Computed values

| Compound | Space group | Case | Method | Result |
|---|---|---|---|---|
| CaMnSi2O6 | R-3 | - | rigid-ion Morse (force field) | lowest optical phonon at the zone centre (negative if imaginary) 91.92 cm⁻¹ |
| monoclinic BrHILi | Pm | - | DD-RSH-CAM | theoretical band gap 5.88 eV |
| TiRhAs | P-62m | - | r2SCAN | lattice constant a 6.467 Å; lattice constant c 3.730 Å; density 8.322 g/cm³; mean distance to the nearest neighbour 2.513 Å |
| cubic CuHfInRh | F-43m | - | WC | volume 16.4 Å³ per atom |
| TiZn2Si | P4/mmm | +1% biaxial strain in the (001) plane | MACE-MPA-0 (machine-learned potential) | energy relative to the unstrained cell 2.057 meV/atom; mean in-plane stress, positive in tension 2.260 GPa |
| monoclinic AsBi<sub>2</sub>SbSe<sub>2</sub>Te<sub>4</sub> | Pm | - | r2SCAN+D3(BJ) | density 6.879 g/cm³; mean distance to the nearest neighbour 2.916 Å; lattice constant a 7.297 Å; lattice constant b 4.186 Å; lattice constant c 10.43 Å; β of the conventional cell 103.5 ° |
| KLiZnSe2 | I-4m2 | on the lattice of KLiZnS2 | HSE06+BSE | refractive index at 589 nm with excitons 2.520 |
| Cu3Au-type PbPt<sub>3</sub> | - | - | WC | density of states within about 0.2 eV of the Fermi level 0.308 states/eV per atom; mean Fermi velocity 2.901 10⁵ m/s |